Calculated properties

Antisite Al on the N sublattice (Al_N) in wurtzite aluminium nitride (space group P6₃mc, hexagonal) (ground-state configuration in each charge state) was studied in HSE06 (remark: not checked against measurements), where its formation energy change ΔE_form at the VBM for defect charge -1 and a -1.5% hydrostatic change in cell volume equals 439 meV, its formation energy change ΔE_form at the VBM for defect charge -1 and a +1.5% hydrostatic change in cell volume equals -435 meV, its strain-induced shift in formation energy under -2% in-plane biaxial strain on (001), q = -1, EF = E_VBM equals 904 meV, its strain-induced shift in formation energy under +2% in-plane biaxial strain on (001), q = -1, EF = E_VBM equals -1018 meV, its formation energy at -1% strain under [100] uniaxial stress relative to the unstrained crystal, charge state -1, energetically most favourable orientation, Fermi level at the valence band maximum equals 114 meV and its formation energy at +1% strain under [100] uniaxial stress relative to the unstrained crystal, charge state -1, energetically most favourable orientation, Fermi level at the valence band maximum equals -220 meV. Within HSE06, a Cl–vacancy defect pair (Clᵢ–V_Si) in diamond cubic elemental silicon (space group Fd3̄m, cubic) (ground-state configuration in each charge state) (remark: the spin is unsure) is found to have a formation energy change ΔE_form at the VBM for defect charge +1 and a -1.5% hydrostatic change in cell volume of 99 meV, a formation energy change ΔE_form at the VBM for defect charge +1 and a +1.5% hydrostatic change in cell volume of -102 meV, a ΔEf at -2% biaxial strain in the (001) plane, lowest-energy defect orientation, q = +1, EF = E_VBM of 87 meV, a ΔEf at +2% biaxial strain in the (001) plane, lowest-energy defect orientation, q = +1, EF = E_VBM of -96 meV, a formation energy at -1% strain under [110] uniaxial stress relative to the unstrained crystal, charge state +1, energetically most favourable orientation, Fermi level at the valence band maximum of 56 meV and a formation energy at +1% strain under [110] uniaxial stress relative to the unstrained crystal, charge state +1, energetically most favourable orientation, Fermi level at the valence band maximum of -20 meV. Within HSE06, a vacancy–P defect pair (V_C–P_Si) in 4H-carborundum (ground-state configuration in each charge state) (remark: not checked against measurements) is found to have a formation energy change ΔE_form at the VBM for defect charge +1 and a -1.5% hydrostatic change in cell volume of -56 meV, a formation energy change ΔE_form at the VBM for defect charge +1 and a +1.5% hydrostatic change in cell volume of 43 meV, a strain-induced shift in formation energy under -2% in-plane biaxial strain on (001), q = +1, EF = E_VBM of -566 meV, a strain-induced shift in formation energy under +2% in-plane biaxial strain on (001), q = +1, EF = E_VBM of 554 meV, a formation energy at -1% strain under [100] uniaxial stress relative to the unstrained crystal, charge state +1, energetically most favourable orientation, Fermi level at the valence band maximum of -53 meV and a formation energy at +1% strain under [100] uniaxial stress relative to the unstrained crystal, charge state +1, energetically most favourable orientation, Fermi level at the valence band maximum of 135 meV.